First-principles data

When CsCl-type MgAg (15 GPa) is calculated with DFT (PBEsol), the length of lattice vector a is 3.127 angstrom, the density is 7.180 g/cc, the average nearest-neighbor distance is 2.708 angstrom, the minimum first-shell distance around Ag is 2.708 angstrom, the first-shell Ag bond distance (max.) is 2.708 angstrom and the ΔV/V is -13.69 %. In experiments on MgAg (beta', Pm-3m) at ambient pressure, the density is 6.033 g/cm³ (single crystal, 300 K). In experiments on MgAg (B2, Pm-3m) at ambient pressure, a = 3.32 Å.

We ran DFT (PBEsol) on Ga2AlN3 (P3m1) (+3% biaxial strain in the (0001) plane) and found that its length of lattice vector a is 3.249 angstrom, its lattice parameter c is 7.632 angstrom, its density is 4.962 g/cc, its average nearest-neighbor distance is 1.936 angstrom, its minimum first-shell distance around N is 1.894 angstrom and its first-shell N bond distance (max.) is 1.979 angstrom.